With DFT-PBEsol, we obtain for AlPt7Ge2 (I4/mmm) a minimum optical phonon frequency ω_min at the Γ point (imaginary modes negative) of 62.20 cm⁻¹. Calculations on Mo2CSi (P-6m2) with DFT-PBEsol yield a minimum optical phonon frequency ω_min at the Γ point (imaginary modes negative) of 191.0 cm⁻¹. Calculations on Al5Co4Ta (P4/mmm) with PET-OMat-S (machine-learned potential) yield a minimum optical phonon frequency ω_min at the Γ point (imaginary modes negative) of 81.50 cm⁻¹. Calculations on Al2BaS4 (P4/nbm) with DFT-PBEsol yield a minimum optical phonon frequency ω_min at the Γ point (imaginary modes negative) of 39.05 cm⁻¹. With DFT-PBEsol, we obtain for AuLaS2 (C2/m) a minimum optical phonon frequency ω_min at the Γ point (imaginary modes negative) of 50.66 cm⁻¹. Calculations on GaScMg (P6_3/mmc) with MACE-MPA-0 (machine-learned potential) yield a minimum optical phonon frequency ω_min at the Γ point (imaginary modes negative) of 74.24 cm⁻¹. With PET-OMAD-S (machine-learned potential), we obtain for PdScP (P-62m) a minimum optical phonon frequency ω_min at the Γ point (imaginary modes negative) of 86.48 cm⁻¹. With DFT-PBEsol, we obtain for MnSc2Mg2S6 (C2/m) a minimum optical phonon frequency ω_min at the Γ point (imaginary modes negative) of 91.29 cm⁻¹.